Simulation summary

the Pt(CH₃)₂(CO)₂* + O* → Pt(CH₂)(CH₃)(CO)₂* + OH* step on the (111) surface of Pt was studied in rev-vdW-DF2 (remark: this method missed its lab check), where its ΔE‡ from the separately adsorbed reactants equals 1.47 eV.
Within PW6B95-D3(BJ)//ωB97X-D3(BJ), the gas-phase pre-insertion complex of CuI and SiF₂ leading to Cu(SiF₂I) (singlet state) (remark: not checked against measurements) is found to have an enthalpy change from the free reactants at 298 K of -123.0 kJ mol⁻¹.
Within LAK with a full core hole on r2SCAN geometries, an O atom (neighbours Zn at 1.92 Å (which has 4 O), Zn at 1.94 Å (4 O), Zn at 1.97 Å (5 O), Zn at 1.98 Å (4 O)) in amorphous phase of In-Ga-Zn-O with 2:1:3 cation stoichiometry (sample 7, generated by quenching, no defect introduced, smeared by 1 eV, energy axis anchored to the peak position measured for ZnO) (remark: such values missed their lab check; a learned potential made the glass) is found to have a X-ray absorption onset E_onset at the O K edge (0.25 Mb criterion) of 531.98 eV, an E_centroid (O K-edge XAS, 528–548 eV) of 538.96 eV, an energy position of peak 1 of 3 in the O K-edge X-ray absorption near-edge structure of 534.0 eV, an O K-edge NEXAFS peak energy (2nd peak out of 3) of 537.9 eV and a photon energy at the 3rd of 3 O K-edge absorption maxima of 539.6 eV.
a rock-salt MgO supercell with 4 of its 16 Mg atoms replaced by Zn (one quasi-random cell, stress-free, space group Fmm2) was studied in LDA (remark: not checked against measurements), where its computed VBM–CBM gap equals 3.31 eV.
an As vacancy near the interface of pseudomorphic In0.5Al0.5As on In0.5Ga0.5As(001) (2.2 Å into the In0.5Al0.5As from interface 1, at a site bonded to 2 Al + 2 In) was studied in HSE06 (remark: one site in one model; one charge is only metastable; this method missed its lab check), where its E_T,vert(+1→0) − E_V(In₀.₅Ga₀.₅As) equals 1.21 eV, its lattice relaxation energy following the vertical +1 → 0 transition equals 0.38 eV, its E_T,vert(0→+1) − E_V(In₀.₅Ga₀.₅As) equals 0.44 eV, its lattice relaxation energy following the vertical 0 → +1 transition equals 0.40 eV and its ΔQ (+1/0) equals 6.2 amu^½ Å.
Within PW6B95-D3(BJ)//ωB97X-D3(BJ), the formation of Sn(SiF₂CH₃)(CH₃)₃ from Sn(CH₃)₄ and SiF₂ via gas-phase insertion is found to have a ΔH_rxn at 298 K of -174.7 kJ mol⁻¹.
Ti-doped polar orthorhombic ZrO₂ (Pca2₁) with Ti on 12.5% of cation sites (film orientation (111), biaxial strain 0%, one Zr₂₈Ti₄O₆₄ SQS, switching path: uniform, polar ↔ spacer layer swap) was studied in r2SCAN+rVV10, where its average anion displacement during polarization switching, measured against the cations equals 0.530 Å and its mean effective charge of an anion over its switching displacement equals -1.96 e.
Within RPBE//r2SCAN+rVV10, the etch reaction ZnF2(s) + NMe3(g) → ZnF2(NMe3)(g) of ZnF₂ (bulk) (P42/mnm) (remark: only r2SCAN+rVV10 has a lab check's verdict) is found to have a net reaction energy per atom removed of 0.64 eV.
Within HSE06, the O vacancy complexed with a Zn dopant on a Sn site in rutile tin(IV) oxide (P4₂/mnm) (charge +1, spin 1/2, about Cs symmetry, nucleus: Sn with 6 O at 2.02 to 2.15 Å, 2.15 Å from the atom with the most spin) (remark: the isotropic part lacks core polarization) is found to have a smallest-magnitude principal value of the ¹¹⁹Sn hyperfine tensor of 138 MHz, a principal ¹¹⁹Sn hyperfine coupling constant of intermediate magnitude of 140 MHz and a tin-119 hyperfine tensor eigenvalue with the largest absolute value of 156 MHz.
Mo solute at the Σ7(321)[1̄11] STGB of fcc Ir (1 solute atom per 0.83 nm²) was studied in RPBE (remark: only its sign in r2SCAN was checked against measurements), where its Rice-Wang embrittlement energy per solute atom, signed negative for embrittlers and positive for cohesion enhancers, solute at its lowest-energy site on either fracture surface equals -0.23 eV.
An O atom (bonded to 2 Ga and 2 Zn; to 2 Ga and 1 Zn without the defect; 3.54 Å from the defect) at an O vacancy holding two H (charge +2; as one H on metal and a hydroxyl; the missing O was bonded to 2 Ga and 1 Zn; nearest metals Ga at 1.9 Å, Ga at 1.9 Å, Ga at 3.5 Å, Zn at 3.8 Å and Ga at 3.8 Å) in amorphous Ga-Zn mixed oxide with a molar Ga-to-Zn ratio of 1:1 was studied in r2SCAN (remark: such values missed their lab check; a learned potential made the glass; includes a lasting rearrangement of the glass), where its oxygen-17 quadrupolar coupling C_Q equals 4.87 MHz and its EFG asymmetry parameter η equals 0.35.
Within r2SCAN+rVV10, a Sc dopant on a Ga site in GaSb (gallium(III) antimonide) is found to have a d_min(Sc–Sb), q = 0 of 2.77 Å and a magnitude of the Sc displacement from its lattice site for defect charge 0 of 0.21 Å.
Within PBEsol on rescaled r2SCAN geometries, a free-standing 2.43 nm thick (010) film of HfSi2 (Cmcm) (16 atomic layers, both faces Si-terminated and cut 2.10 Å above the next Hf layer, 300 K, current along [100]) (remark: not checked against measurements) is found to have a width-normalised Sharvin conductance G_Sh/W of 13.1 G₀/nm, a Sharvin conductance per unit area of 0.420 ×10¹⁵ S/m², a specific ballistic conductance (G/A) divided by its bulk value of 1.12 and a CRTA conductivity divided by the bulk value at identical τ of 0.958.
Within r2SCAN + T-matrix and Boltzmann transport, a substitutional Sr atom in Si (elemental silicon) (q = +1, spin 1/2, with off-center relaxation of Sr, defects at 1×10²⁶ m⁻³, phonon-electron scattering omitted) (remark: this method missed its lab check on dopants that give free carriers; leaves out scattering by the defect's spin or reorientation; rough, as its spin state depends on the k-points; rough, as an atom is too loosely held to be harmonic) is found to have an average inverse phonon lifetime due to defects at 1 THz of 4.0 ns⁻¹, an average inverse phonon lifetime due to defects at 1.5 THz of 18 ns⁻¹, an average inverse phonon lifetime due to defects at 2 THz of 110 ns⁻¹, an average inverse phonon lifetime due to defects at 3 THz of 86 ns⁻¹, an average inverse phonon lifetime due to defects at 4 THz of 200 ns⁻¹ and an average inverse phonon lifetime due to defects at 6 THz of 190 ns⁻¹.
A Sn dopant on an In site complexed with a N dopant on an O site in bixbyite diindium trioxide (charge +1, spin 1/2, on the In site with 6 O at a mean 2.18 Å, about C1 symmetry, nucleus: In with 5 O at 2.09 to 2.24 Å and 1 N at 2.51 Å, 2.51 Å from the atom with the most spin) was studied in DD-PBE0 on HSE06 geometries, where its C_Q(¹¹⁵In) equals -155 MHz and its integrated spin magnetization in the atom's Voronoi volume equals 0.013 electrons.
the activated complex in the gas-phase protolytic reaction between TaH₂Cl₃ and H₂ that yields TaH₃Cl₂ and HCl (on the singlet potential energy surface) was studied in ωB97X-D3(BJ), where its absolute frequency of the imaginary mode equals 298 cm⁻¹ and its sum of Hirshfeld atomic charges Σq over the fragment from reactant 1 equals -0.02 e.